Within LDA, a (0001) thin film of Pt₂In₃ (roughly 11 Å in thickness, outermost In sites occupied by Sn) is found to have a DOS near EF (about ±0.2 eV) of 0.492 states/eV per atom.

Within LDA, As_P (site 3 of 3) in Al₄NP₃ in R3m, rhombohedral (1 out of 12) (remark: doubtful: it includes the strain energy of another functional's geometry) is found to have a substitutional energy of 0.51 eV.

BeTl2GeTe4 in I-42m was studied in HSE06, where its volume per atom equals 30.4 Å^3/atom.

I_Se (next to 1 As and 1 Se) in As₂Se₅ (arsenic pentaselenide) in Fdd2, orthorhombic (1 out of 20) was studied in PBEsol+D3 (remark: doubtful), where its net spin magnetisation per cell equals 0.495 μB and its largest atomic spin magnetic moment equals 0.105 μB.

Cl_F in LiOsF₆ in R3̄, rhombohedral (Cl doping level: 16.7%) was studied in B1WC, where its computed maximum bandgap in the neighbourhood of the Fermi energy equals 2.518 eV, its computed occupied-unoccupied gap equals 2.518 eV, its net spin magnetisation per cell equals 3 μB and its largest atomic spin magnetic moment equals 2.208 μB.

A (010)-oriented surface of Cu₂CdGeSeTe₃ in Cm, monoclinic (8.5 Å thin film) was studied in PBEsol, where its surface energy per unit area equals 0.49 J/m2.

The (11-20) surface of Mg2Cd3S4Te in R3m (4.2 Å film) was studied in r2SCAN+rVV10, where its valence band maximum below the vacuum level equals 6.20 eV.

Neutral Hᵢ in KAgRuF₆ in P312, trigonal (27 atoms/cell) was studied in LC-ωPBE (remark: doubtful), where its computed maximum bandgap in the neighbourhood of the Fermi energy equals 5.732 eV.

Within r2SCAN+D4, Cd₆Se₅Te in Pm, monoclinic is found to have a computed maximum bandgap in the neighbourhood of the Fermi energy of 0.764 eV and a computed occupied-unoccupied gap of 0.764 eV.

Neutral Vac_C in TaC (tantalum carbide) in P6₃/mmc, hexagonal (36-atom cell, Ta-rich growth conditions) was studied in r2SCAN, where its formation energy equals 1.56 eV.

A neutral Cu interstitial in Cd3Zn5S5Se3 in Cm (32-atom cell, from the pure elements) was studied in r2SCAN, where its formation energy equals 2.62 eV.

Within r2SCAN, a (112̄0)-oriented surface of TiCo₂Al₂ in R3m, rhombohedral (4.1 Å thin film) (remark: doubtful: it includes the strain energy of another functional's geometry) is found to have a surface energy per unit area of 1.75 J/m2.

Hf₃Zr₃TiN₇ in I4mm, tetragonal was studied in HSE06, where its ΔHf equals -1.78 eV atom⁻¹.

Within PET-OMat-S (machine-learned potential), V₄Pd₃AuNi₁₆ in P4̄3m, cubic is found to have a ΔHf of -0.10 eV atom⁻¹.

InAl₄N₅ in I4̄, tetragonal was studied in PET-OMat-S (machine-learned potential), where its ΔHf equals -1.13 eV atom⁻¹.

Within r2SCAN, Au6Cu5In in P2/m is found to have a volume per atom of 15.3 Å^3/atom.